At the r2SCAN with HSE06 band edges level, K in contact with AlGaAs<sub>2</sub>(001) (remark: this method failed a lab check: a barrier's change between two contacts on one III–V crystal; this method failed a lab check: a barrier's change between two nitrides or other such compounds on Si or Ge) shows a φ<sub>Bn</sub> of 1.30 eV and a φ<sub>Bp</sub> of 0.435 eV. According to r2SCAN+rVV10 with HSE06 band edges, Pd(001) on top of TiO<sub>2</sub>(001) (anatase structure) has a φ<sub>Bn</sub> of 0.646 eV. Experiment gives Pd on TiO2 a Schottky barrier for electrons of 0.67 eV (initial value in air, before hydrogen exposure). At the r2SCAN with HSE06 band edges level, CoSi in contact with InAlP<sub>2</sub>(001) (remark: this method failed a lab check: a barrier's change between two contacts on one III–V crystal; this method failed a lab check: a barrier's change between two nitrides or other such compounds on Si or Ge) shows a φ<sub>Bn</sub> of 1.24 eV and a φ<sub>Bp</sub> of 0.990 eV. According to r2SCAN+rVV10 with HSE06 band edges, the 1L-WSi<sub>2</sub>N<sub>4</sub>/TiTe<sub>2</sub> interface (remark: this method failed a lab check: a barrier's change between two contacts, against spectra) has a φ<sub>Bn</sub> of 2.00 eV and a φ<sub>Bp</sub> of 0.698 eV. At the r2SCAN+rVV10 with HSE06 band edges level, In(101) on top of LaPO<sub>4</sub>(010) (monazite structure) shows a φ<sub>Bn</sub> of 3.10 eV. According to r2SCAN+rVV10 with HSE06 band edges, cubic RuAl(100) deposited on tetragonal Cu<sub>2</sub>CdGeSe<sub>4</sub>(001) (remark: this method failed a lab check: a barrier's change between two metals on one substrate) has a φ<sub>Bn</sub> of 0.123 eV and a φ<sub>Bp</sub> of 0.705 eV. At the r2SCAN with HSE06 band edges level, TaSi<sub>2</sub> in contact with InP(001) (remark: this method failed a lab check: a barrier's change between two contacts on one III–V crystal; this method failed a lab check: a barrier's change between two nitrides or other such compounds on Si or Ge) shows a φ<sub>Bn</sub> of 0.387 eV and a φ<sub>Bp</sub> of 0.949 eV. According to r2SCAN+rVV10 with HSE06 band edges, the 1L-TiS<sub>3</sub>/Au(110) interface (remark: this method failed a lab check: a barrier's change between two contacts, against spectra) has a φ<sub>Bn</sub> of 0.214 eV and a φ<sub>Bp</sub> of 0.901 eV. According to r2SCAN+rVV10 with HSE06 band edges, P63/mmc C(0001) on C2/c Y2SiO5(20-1) (remark: this method failed a lab check: a barrier's change between two metals on one substrate) has a φ<sub>Bn</sub> of 3.72 eV and a φ<sub>Bp</sub> of 2.84 eV. According to r2SCAN+rVV10 with HSE06 band edges, Fm-3m Cu(111) on R-3m UO2F2(0001) (remark: this method failed a lab check: a barrier's change between two metals on one substrate) has a φ<sub>Bn</sub> of 0.856 eV and a φ<sub>Bp</sub> of 3.45 eV. At the r2SCAN+rVV10 with HSE06 band edges level, orthorhombic Pt<sub>2</sub>Ge<sub>3</sub>(100) deposited on tetragonal InGaSb<sub>2</sub>(100) [zincblende (110)] (remark: this method failed a lab check: a barrier's change between two metals on one substrate) shows a φ<sub>Bn</sub> of -0.0189 eV and a φ<sub>Bp</sub> of 0.131 eV. According to r2SCAN+rVV10 with HSE06 band edges, RuAl(110) on top of BaO-terminated BaZrO<sub>3</sub>(001) (cubic perovskite structure) has a φ<sub>Bn</sub> of 1.60 eV. According to r2SCAN+rVV10 with HSE06 band edges, rock-salt NbN(100) deposited on monoclinic NdCuS<sub>2</sub>(110) (remark: this method failed a lab check: a barrier's change between two metals on one substrate; 4f levels left out) has a φ<sub>Bn</sub> of 0.167 eV and a φ<sub>Bp</sub> of 1.90 eV. According to r2SCAN+rVV10 with HSE06 band edges, fcc Ni(100) deposited on cubic AlP(100) (remark: this method failed a lab check: a barrier's change between two metals on one substrate) has a φ<sub>Bn</sub> of 1.29 eV and a φ<sub>Bp</sub> of 0.978 eV. According to r2SCAN+rVV10 with HSE06 band edges, TaN(10-11) [P-62m] deposited on tetragonal SnO(001) (remark: this method failed a lab check: a barrier's change between two metals on one substrate) has a φ<sub>Bn</sub> of -0.309 eV and a φ<sub>Bp</sub> of 0.551 eV. According to r2SCAN+rVV10 with HSE06 band edges, face-centered cubic Al(100) deposited on monoclinic La<sub>2</sub>Si<sub>2</sub>O<sub>7</sub>(100) (remark: this method failed a lab check: a barrier's change between two metals on one substrate) has a φ<sub>Bn</sub> of 4.32 eV and a φ<sub>Bp</sub> of 2.63 eV. According to r2SCAN with HSE06 band edges, Y in contact with Ge(111) has a φ<sub>Bn</sub> of 0.229 eV and a φ<sub>Bp</sub> of 0.424 eV. At the r2SCAN+rVV10 with HSE06 band edges level, P63/mmc Be(10-11) on I-42d ZnCN2(110) (remark: this method failed a lab check: a barrier's change between two metals on one substrate) shows a φ<sub>Bn</sub> of 2.59 eV and a φ<sub>Bp</sub> of 2.33 eV. At the r2SCAN with HSE06 band edges level, K on InAlAs2(110) (remark: this method failed a lab check: a barrier's change between two contacts on one III–V crystal; this method failed a lab check: a barrier's change between two nitrides or other such compounds on Si or Ge) shows a φ<sub>Bn</sub> of 0.242 eV and a φ<sub>Bp</sub> of 1.12 eV. At the r2SCAN+rVV10 with HSE06 band edges level, hexagonal NbSe<sub>2</sub>(0001) deposited on cuprite Cu<sub>2</sub>O(111) (remark: this method failed a lab check: a barrier's change between two metals on one substrate) shows a φ<sub>Bn</sub> of 1.12 eV and a φ<sub>Bp</sub> of 0.833 eV. According to r2SCAN+rVV10 with HSE06 band edges, P63/mmc Re(10-10) on F-43m BP(100) (remark: this method failed a lab check: a barrier's change between two metals on one substrate) has a φ<sub>Bn</sub> of 1.15 eV and a φ<sub>Bp</sub> of 0.799 eV. At the r2SCAN+rVV10 with HSE06 band edges level, rhombohedral Ni<sub>3</sub>Se<sub>2</sub>(01-12) deposited on monoclinic SrBiO<sub>3</sub>(010) (remark: this method failed a lab check: a barrier's change between two metals on one substrate) shows a φ<sub>Bn</sub> of 0.544 eV and a φ<sub>Bp</sub> of 0.546 eV. At the r2SCAN+rVV10 with HSE06 band edges level, monolayer MoSe2 on ZrC(100) (remark: this method failed a lab check: a barrier's change between two contacts, against spectra) shows a φ<sub>Bn</sub> of 0.337 eV and a φ<sub>Bp</sub> of 1.47 eV. According to r2SCAN+rVV10 with HSE06 band edges, RbLaS2(0001) contacted by Ag(111) (remark: this method failed a lab check: a barrier's change between two metals on one substrate) has a φ<sub>Bn</sub> of 3.07 eV and a φ<sub>Bp</sub> of 0.355 eV. At the r2SCAN with HSE06 band edges level, CoSi2 on AlSb(001) (remark: this method failed a lab check: a barrier's change between two contacts on one III–V crystal; this method failed a lab check: a barrier's change between two nitrides or other such compounds on Si or Ge) shows a φ<sub>Bn</sub> of 1.02 eV and a φ<sub>Bp</sub> of 0.547 eV. At the r2SCAN+rVV10 with HSE06 band edges level, the 1L-GaSe/IrO<sub>2</sub>(110) interface (remark: this method failed a lab check: a barrier's change between two contacts, against spectra) shows a φ<sub>Bn</sub> of 2.32 eV and a φ<sub>Bp</sub> of 0.671 eV. According to r2SCAN+rVV10 with HSE06 band edges, tetragonal CuAl<sub>2</sub>(110) deposited on cubic AlAs(110) (remark: this method failed a lab check: a barrier's change between two metals on one substrate) has a φ<sub>Bn</sub> of 0.851 eV and a φ<sub>Bp</sub> of 1.13 eV. According to r2SCAN+rVV10 with HSE06 band edges, tetragonal V<sub>3</sub>B<sub>2</sub>(201) deposited on cubic AlAs(110) (remark: this method failed a lab check: a barrier's change between two metals on one substrate) has a φ<sub>Bn</sub> of 0.731 eV and a φ<sub>Bp</sub> of 1.25 eV. According to r2SCAN+rVV10 with HSE06 band edges, rock-salt NbN(100) deposited on cubic SrTiO<sub>3</sub>(100) (remark: this method failed a lab check: a barrier's change between two metals on one substrate) has a φ<sub>Bn</sub> of 0.0721 eV and a φ<sub>Bp</sub> of 3.26 eV. According to r2SCAN+rVV10 with HSE06 band edges, hexagonal LaCu<sub>2</sub>(10-11) deposited on monoclinic ZnV<sub>2</sub>O<sub>6</sub>(10-1) (remark: this method failed a lab check: a barrier's change between two metals on one substrate) has a φ<sub>Bn</sub> of 0.429 eV and a φ<sub>Bp</sub> of 3.15 eV. According to r2SCAN+rVV10 with HSE06 band edges, tetragonal NbAs(103) deposited on tetragonal AlGaAs<sub>2</sub>(100) [zincblende (110)], coincidence cell 2 (remark: this method failed a lab check: a barrier's change between two metals on one substrate) has a φ<sub>Bn</sub> of 0.979 eV and a φ<sub>Bp</sub> of 0.771 eV. According to r2SCAN+rVV10 with HSE06 band edges, Au(111) on top of Ga<sub>2</sub>O<sub>3</sub>(0001) (corundum structure) has a φ<sub>Bn</sub> of 2.71 eV. In the lab, Au on Ga2O3 (β) shows a Schottky barrier for electrons of 1.38 eV (I-V).